Computed values

| compound | symmetry | system | theory | ⟨dNN⟩ [Å] | extent of the slab's atomic coordinates along the surface normal [Å] | minimum distance between any two atoms [Å] |
|---|---|---|---|---|---|---|
| Ra₂GeO₄ (001) | I4/mmm, no. 139 | 20.0 Å thick | hybrid DFT (HSE06) | 2.164 | 17.33 | 1.828 |